Computed values

Formula & Case & Theory & Remark & ΔE$_{seg}$ from a bulk Cu interstitial site (negative = attractive) [eV] \\
\hline
C-doped Σ13 (510)[001] symmetric tilt grain boundary in fcc Cu & replacing the most tightly squeezed copper atom, one solute atom for every 0.98 nm² & r2SCAN & this method missed its lab check & -0.32 \\